DFT-r2SCAN predicts that LuCo$_2$Si$_2$ in I4/mmm, no. 139 has a magnetic moment of 0.0 μB per atom.
r2SCAN+U gives Cu$_4$Co$_3$AlO$_8$ in R-3m, no. 166 a magnetic moment of 0.0 μB per atom.